First-principles data

compound & symmetry & theory & formation energy [eV/atom] \\
\hline
Co2 Ga1 S6 Ta1 & I4$_{1}$/amd & r2SCAN+rVV10 & -0.69 \\
Cu1 O1 Sr1 & Cmcm & r²SCAN & -1.96 \\